Computed values

Pnma MoO3(100) on P-3m1 CaI2(0001) was studied in r2SCAN+rVV10, where its work of separation equals 0.165 J m⁻², its minimum interfacial distance equals 3.41 Å and its interfacial dipole equals 0.195 eV. Fm-3m NiSi2(110) deposited on I4/mmm TiAl3(112) was studied in r2SCAN+rVV10, where its work of separation equals 2.72 J m⁻², its minimum interfacial distance equals 2.46 Å and its interfacial contact potential equals 0.481 eV. Cmcm ScGe2(010) on a Fm-3m CeO2(110) substrate was studied in r2SCAN+rVV10 with HSE06 band edges (remark: this method failed a lab check: a barrier's change between two metals on one substrate), where its n-type SBH equals 0.717 eV and its p-type SBH equals 2.76 eV. I-42d AgAlS2(101) on F-43m NbRuSb(110) was studied in r2SCAN+rVV10 with HSE06 band edges, where its ΔE_v (AgAlS2 relative to NbRuSb) equals -1.56 eV and its ΔE_c (AgAlS2 relative to NbRuSb) equals 0.639 eV. Within r2SCAN+rVV10, Pnma Cr3C2(001) deposited on P4/nmm Bi2OS2(001) (remark: this method failed a lab check: work of separation) is found to have a work of separation of 2.56 J m⁻². I4_1/amd Sn(100) deposited on Pm-3m TiRu(110), fit 2 was studied in r2SCAN+rVV10, where its work of separation equals 3.04 J m⁻², its minimum interfacial distance equals 2.73 Å and its interfacial contact potential equals -0.571 eV. a film of R-3m Bi2Se3(0001) on R-3m RbSmS2(0001) was studied in r2SCAN+rVV10 with HSE06 band edges (remark: 4f levels left out), where its ΔE_v (Bi2Se3 relative to RbSmS2) equals -1.00 eV and its ΔE_c (Bi2Se3 relative to RbSmS2) equals -3.87 eV. Within r2SCAN+rVV10, P6_3/mmc MnBi(10-10) deposited on Fm-3m TiN(100) is found to have a work of separation of 0.721 J m⁻², a minimum interfacial distance of 3.02 Å and an interfacial contact potential of 1.60 eV. Within r2SCAN+rVV10, Pm-3m ThTe(111) deposited on P-3m1 BaMg2Sb2(0001) is found to have a minimum interfacial distance of 3.12 Å and an interfacial dipole of -0.276 eV. P4/mbm Mo3B2(110) deposited on P4_2/nmc HfO2(100), fit 2 was studied in r2SCAN+rVV10 (remark: this method failed a lab check: work of separation), where its work of separation equals 2.14 J m⁻². Within r2SCAN+rVV10, R-3m Sb(01-15) deposited on I4/mcm Mo5Si3(110) is found to have a work of separation of 2.22 J m⁻², a minimum interfacial distance of 2.62 Å and an interfacial contact potential of -0.283 eV. NiSi on GaSb(110) was studied in r2SCAN, where its specific interfacial energy equals 0.988 J m⁻². P6_3/mmc Zr3Al3C5(0001) deposited on P-6m2 WC(10-10) was studied in r2SCAN+rVV10, where its work of separation equals 3.80 J m⁻², its minimum interfacial distance equals 1.99 Å and its interfacial contact potential equals -2.68 eV. Within r2SCAN+rVV10, a vertical WS2/W0.5Mo0.5S2 heterostructure of monolayers is found to have a binding energy per unit area of 17.9 meV/Å², an interlayer distance of 3.40 Å and an interfacial dipole of -0.0217 eV. Within r2SCAN+rVV10 with HSE06 band edges, Pm-3m NiAl(110) on a Pm-3m RbMnF3(110) substrate (remark: this method failed a lab check: a barrier's change between two metals on one substrate) is found to have an n-type SBH of 2.46 eV and a p-type SBH of 3.03 eV. Within r2SCAN+rVV10 with HSE06 band edges, a film of Fm-3m BaO(100) on F-43m NbRuSb(100) is found to have a ΔE_v (BaO relative to NbRuSb) of -1.37 eV and a ΔE_c (BaO relative to NbRuSb) of 0.865 eV.